First-principles data

We ran HSE06 (VASP) on O adsorbed on monolayer Tc on Ni(111) under +1.5% strain (remark: a layer is far from its own lattice) and found that its O adsorption energy at 1/4 ML is -4.01 eV, its O adsorption energy from 1/4 to 1/2 ML is -2.07 eV, its O adsorption energy from 1/2 to 1 ML is -1.71 eV and its change in work function at 1/4 ML is 0.37 eV.
We ran PET-MAD (a learned potential) on the Cu Σ5(210) grain boundary (structure 2) with C at interstitial site 1, O at interstitial sites 2 and 3, and C substituted at the loose site and found that its segregation energy per defect is -0.995 eV, its boundary energy is -1.17 J/m² and its excess volume is 1.41 Å.
We ran PET-MAD (a learned potential) on Te hopping along O-Si⁴⁺-O at a Si(001)/SiO2 interface, model A (around 16: Si-O-Si 140° and 162°) at -8.0% strain and found that its formation energy relative to the atom in crystalline Si is 2.91 eV and its migration barrier is 1.08 eV.
When a Σ11(332) grain boundary in Mo with H in hole 1 is calculated with PET-MAD (a learned potential), the segregation energy per defect is -0.609 eV, the boundary energy is 1.37 J/m² and the excess volume is 0.202 Å.
We ran r2SCAN on a (10-13) grain boundary in ruthenium with sulfur replacing the host atom at the compressed site and found that its segregation energy per defect is -0.949 eV, its boundary energy is 0.111 J/m², its excess volume is 0.640 Å and its specific resistance is 0.5461 fΩ m².
We ran PET-MAD (a learned potential) on the a-SiO2 model A O diffusion path O→Si⁴⁺→O (site 79, θ(Si-O-Si) = 137° and 138°) and found that its energy change in the hop is -0.219 eV and its migration barrier is 1.85 eV.
We ran PET-MAD (a learned potential) on the C migration path Sn(on Si0)-Si3+-O (SiO2/Si(110) interface, model G, entry #7, Si-Si = 2.42 Å, Si-O-Si = 128 deg, strain ε = -4.0%) and found that its formation energy relative to the atom in crystalline Si is 1.29 eV and its energy change in the hop is 2.62 eV.
We ran CCSD(T) (PySCF, basis: jun-cc-pV(T+d)Z) on the formation of H3Si–AlBr–PH2 from AlBr and H3Si–PH2 by insertion and found that its binding energy of the complex is 12.04 kJ/mol, its insertion barrier is 96.94 kJ/mol and its reaction energy is -90.45 kJ/mol.
When P for Si in plane 3 (site 1, with 1 Ge and 3 Si as neighbours) at a contact of amorphous Ti0.33(Si,Ge)0.67 on Si0.5Ge0.5, sample 3 is calculated with HSE06 (our DFT code, unrelaxed), the segregation energy from the bulk is -0.595 eV and the shift of the electron barrier is -0.934 eV.
We ran r2SCAN on a Σ = 11 (113) grain boundary in iridium modeled in a 2-fold cell with an interstitial nitrogen impurity at site 1 and found that its segregation energy per defect is 0.476 eV, its boundary energy is 0.906 J/m², its excess volume is 0.341 Å and its specific resistance is 0.3516 fΩ m².
When the O/Re(0001) system at an applied strain of -1% is calculated with BEEF-vdW (VASP, free layers: 2, layers: 4), the O adsorption energy at 1/4 ML is -3.32 eV and the upright O vibration at 1/4 ML is 538 cm⁻¹.
We ran PET-MAD (a learned potential, unrelaxed) on the Ga_Si defect at film site 10 of Si/a-Ti0.50Si0.50 interface sample 6 (coordination environment: 4 Ti, 4 Si) and found that its segregation energy from the bulk is -0.254 eV.
When oxygen on Cu(111) is calculated with BEEF-vdW (VASP), the O adsorption energy at 1/4 ML is -1.40 eV, the O adsorption energy from 1/4 to 1/2 ML is -0.0895 eV and the change in work function at 1/4 ML is 1.07 eV.
When a Σ5(210) GB in Rh is calculated with LDA (SIESTA, unrelaxed, basis: double-ζ polarised, transmission mesh ang: 130), the specific resistance is 0.3109 fΩ m².
When O adsorbed on monolayer Pt on Ir(111) is calculated with HSE06 (our DFT code), the O adsorption energy at 1/4 ML is -0.638 eV, the O adsorption energy from 1/4 to 1/2 ML is -0.0615 eV, the O adsorption energy from 1/2 to 1 ML is 1.28 eV and the change in work function at 1/4 ML is 0.57 eV.
When the Σ17(223) Cu GB with Si_i (site 1) + Si_i (site 2) is calculated with PET-MAD (a learned potential), the segregation energy per defect is -0.0293 eV, the boundary energy is 0.677 J/m² and the excess volume is 1.02 Å.